Calculations on WMo₂ (space group P3̄m1) with r²SCAN yield a C_abs/V of a small sphere in water (400–700 nm) of 9.3 μm²/μm³ and a C_abs/V of a small sphere in water (700–1350 nm) of 4.8 μm²/μm³.
Calculations on Cr2FeC (space group Pnma) with r²SCAN yield a fractional change in magnetic moment per fractional change in volume of 2.27 and a bulk modulus B of 146 GPa.
Calculations on NbW₅Mo₂ (space group I4/mmm) with r²SCAN yield a Nb 4d electron count per atom (filled states) of 4.3, an occupied Nb 4d band centre relative to EF of -2.79 eV, a W 5d electron count per atom (filled states) of 4.9, an occupied W 5d band centre relative to EF of -2.89 eV, a Mo 4d electron count per atom (filled states) of 5.2 and an occupied Mo 4d band centre relative to EF of -2.94 eV.
Calculations on Cu₃Cr₄S₈ (space group R3m) with r²SCAN yield a copper electric field gradient (Vzz) of -2.74 ×10²¹ V/m², a copper electric field gradient (EFG) asymmetry parameter of 0.06, an unsigned quadrupole coupling constant (QCC) of Cu of 14.6 MHz and a Cu NQR frequency ν_NQR (highest line) of 7.29 MHz.